DFT results

compound  space group  system  functional  result
Zn₅S₄Te  No. 119  -  GGA-PBEsol  lowest zone-centre optic mode frequency (negative when imaginary) 49.07 cm⁻¹
HgBi₂F₈  No. 12  -  GGA-PBEsol  atomic volume 15.4 A^3/atom
Rb₄HClBr₂  No. 10  [001] axis strained uniaxially by -2%  r²SCAN  lowest zone-centre optic mode frequency (negative when imaginary) 33.93 cm⁻¹
MgCdSn₂P₄  No. 82  -  HSE  ΔE_f -0.28 eV/atom
BaCaZnBi₂  No. 36  -  r²SCAN  atomic volume 33.4 A^3/atom
Be₂Si₂N₃Sb  No. 5  -  optPBE-vdW  ΔE_f -0.62 eV/atom
CdBr₃  No. 5  -  DD-PBE0  calculated smallest direct gap 4.612 eV
MgGeTeO₆  No. 149  -  HSE  calculated E_g 4.70 eV